Simulation summary

amorphous oxide with a metal composition of In:Ga:Zn = 3:2:1, O atom (neighbours Ga at 1.80 Å (which has 4 O), Zn at 1.95 Å (5 O), Ga at 2.10 Å (6 O); 2.88 Å from the defect) at interstitial H (charge -1; as H on metal; nearest metals In at 1.9 Å, In at 2.0 Å, Ga at 2.8 Å, Ga at 3.0 Å and In at 3.5 Å); r2SCAN (remark: not checked against measurements; a learned potential made the glass; the structure isn't a minimum in HSE06; usually not the lowest form at this charge; without the cell's charged background, about 0.2 eV higher per unit of positive charge; with the core hole its sign may differ); initial-state O 1s binding-energy shift (relative to its element's mean in the defect-free film) -0.06 eV; initial-state O 1s binding-energy shift (relative to the same atom without the defect) 0.32 eV